{"formula": "α-cristobalite SiO2(101) surface with 4.9 single silanol groups/nm²", "case": "reaction O-H* + AlH3(NEtMe2) → O-AlH2(NEtMe2)* + H2 (first ligand exchange), computational cell spanning 1.63 nm^2", "xc": "r2SCAN+rVV10", "highest occupied orbital energy E_HOMO of the reacted slab (vacuum level at zero, any gaseous product desorbed) [eV]": -6.80, "energy of the slab's lowest unoccupied state relative to the vacuum level after reaction and removal of any gas-phase product [eV]": -0.86, "net change over the step in the simulation cell's out-of-plane dipole (positive outwards, initial surface to final surface, any gas-phase product removed) [e Å]": 0.69}